Simulation summary

GGA-PBE gives Li2MnCr3O8 (space group P6_3mc) (keeping the Li2MnV3O8 lattice) a density of states within about 0.4 eV of the Fermi level of 0.364 states/eV per atom, a spin polarisation near the Fermi level of 98.10 % and a largest spin moment on one atom of 3.311 μB.
GGA-PBE predicts that W3CrFe8 (space group P3m1) (remark: doubtful) has a density of states within about 0.4 eV of the Fermi level of 1.232 states/eV per atom, a spin polarisation near the Fermi level of 6.26 % and a largest spin moment on one atom of 1.195 μB.
r²SCAN predicts that Ag12Sn3Sb (space group Pmm2) (remark: doubtful) has a density of states within about 0.4 eV of the Fermi level of 0.242 states/eV per atom.
GGA-PBEsol gives RuCo2TiSi8 (space group Pmmm) a density of states within about 0.4 eV of the Fermi level of 0.328 states/eV per atom.
DFT-LDA gives Sn2Si4C3Ge3 (space group P3m1) (at p = 1 GPa) a density of states within about 0.4 eV of the Fermi level of 0.268 states/eV per atom.
RPBE gives Mo (space group I4/mmm) a density of states within about 0.4 eV of the Fermi level of 0.952 states/eV per atom.
PBE+D3(BJ) predicts that MoReS3Se (space group P3m1) has a density of states within about 0.4 eV of the Fermi level of 0.438 states/eV per atom, a spin polarisation near the Fermi level of 7.75 % and a largest spin moment on one atom of 0.310 μB.
GGA-PBE predicts that BaTaO3 (space group P6_3/mmc) has a density of states within about 0.4 eV of the Fermi level of 0.200 states/eV per atom.
GGA-PBE predicts that HfNbN2 (space group Imma) has a density of states within about 0.4 eV of the Fermi level of 0.371 states/eV per atom.
GGA-PBE predicts that MnFe2CoNi8 (space group P4/mmm) (-1.5% uniaxial strain parallel to [001]) has a density of states within about 0.4 eV of the Fermi level of 0.873 states/eV per atom, a spin polarisation near the Fermi level of -42.09 %, a largest spin moment on one atom of 3.090 μB, an energy relative to the unstrained cell of 1.408 meV/atom and a uniaxial stress, positive in tension of -2.482 GPa.
rev-vdW-DF2 predicts that Ga3B3N4P2 (space group P3m1) has a density of states within about 0.4 eV of the Fermi level of 0.240 states/eV per atom.
GGA-PBE predicts that CoPt2Ni (space group Cmmm) (remark: not the ground state) has a density of states within about 0.4 eV of the Fermi level of 1.505 states/eV per atom and a largest spin moment on one atom of 1.865 μB.
r2SCAN+D3(BJ) predicts that PtAs2 (space group P-3m1) has a density of states within about 0.4 eV of the Fermi level of 0.440 states/eV per atom.
DFT-LDA gives MnFeNi6 (space group Cmmm) (biaxial ε∥ = +3%, (001) plane) a density of states within about 0.4 eV of the Fermi level of 1.004 states/eV per atom, a spin polarisation near the Fermi level of -16.30 % and a largest spin moment on one atom of 3.082 μB.
GGA-PBE predicts that Zr3TaTi4Si8 (space group Pmm2) has a density of states within about 0.4 eV of the Fermi level of 0.571 states/eV per atom.
LDA+SOC gives AuAg2CuIn12 (space group Pmm2) (at p = 0.5 GPa) a density of states within about 0.4 eV of the Fermi level of 0.354 states/eV per atom.
WC predicts that TaNb3O8 (space group Pmmm) (biaxial ε∥ = +2%, (010) plane) has a density of states within about 0.4 eV of the Fermi level of 0.507 states/eV per atom.
GGA-PBEsol predicts that Ti4Ni4GeSi3 (space group Pm) (+2.25% shear strain between [010] and [001]) has a density of states within about 0.4 eV of the Fermi level of 0.530 states/eV per atom, an energy relative to the unstrained cell of 2.385 meV/atom and a shear stress of 2.615 GPa.
DFT-LDA predicts that WTiS3Se (space group Cm) has a density of states within about 0.4 eV of the Fermi level of 0.546 states/eV per atom.
r2SCAN+rVV10 gives ZnCdPbO3 (space group P4mm) (at p = 3 GPa) a density of states within about 0.4 eV of the Fermi level of 0.042 states/eV per atom.
Experiment gives unstrained FeMnAs (tetragonal, P4/nmm) an ordered moment of 3.6 μB (for Mn, 290 K). BLYP gives FeMnAs (space group P4_2/nmc) (keeping the LiMnAs lattice) a density of states within about 0.4 eV of the Fermi level of 0.914 states/eV per atom, a spin polarisation near the Fermi level of -50.04 % and a largest spin moment on one atom of 3.448 μB.
DFT-LDA gives Ga2NAs (space group F-43m) a density of states within about 0.4 eV of the Fermi level of 0.227 states/eV per atom.
GGA-PBEsol gives FeNi2Se4 (space group Fd-3m) a density of states within about 0.4 eV of the Fermi level of 0.612 states/eV per atom.
GGA-PBE gives TiTa2WAl8 (space group Imm2) a density of states within about 0.4 eV of the Fermi level of 0.511 states/eV per atom.
GGA-PBEsol predicts that La2Zn17 (space group R-3m) (remark: doubtful) has a density of states within about 0.4 eV of the Fermi level of 0.275 states/eV per atom.
r²SCAN gives Ga5SbN4As2 (space group P3m1) a density of states within about 0.4 eV of the Fermi level of 0.144 states/eV per atom.
PBE+D3(BJ) predicts that TiSnS4 (space group Cm) (-3% biaxial strain in the (100) plane, other dimensions held) has a density of states within about 0.4 eV of the Fermi level of 0.187 states/eV per atom, an energy relative to the unstrained cell of 19.90 meV/atom and a mean in-plane stress, positive in tension of -5.222 GPa.
SCAN predicts that MnFeCoPd (space group Pmm2) (keeping the MnFeCoNi lattice) has a density of states within about 0.4 eV of the Fermi level of 0.705 states/eV per atom, a spin polarisation near the Fermi level of -2.14 % and a largest spin moment on one atom of 3.121 μB.
vdW-DF-C09 predicts that PdS2 (space group Pbca) (remark: doubtful: it relaxed to a cell whose proportions differ from the given one's by over 8%) has a density of states within about 0.4 eV of the Fermi level of 0.343 states/eV per atom.
GGA-PBEsol predicts that Cu4Mn4PAs3 (space group Amm2) (+1% biaxial strain in the (001) plane) (remark: not the ground state) has a density of states within about 0.4 eV of the Fermi level of 0.654 states/eV per atom, a spin polarisation near the Fermi level of -12.78 %, a largest spin moment on one atom of 2.875 μB and an energy relative to the unstrained cell of 0.519 meV/atom.
GGA-PBE gives VW2N3 (space group R32) (biaxial ε∥ = +2.4%, (0001) plane) a density of states within about 0.4 eV of the Fermi level of 0.521 states/eV per atom.
revPBE+U predicts that Re2MoO9 (space group P4/mmm) has a density of states within about 0.4 eV of the Fermi level of 0.189 states/eV per atom.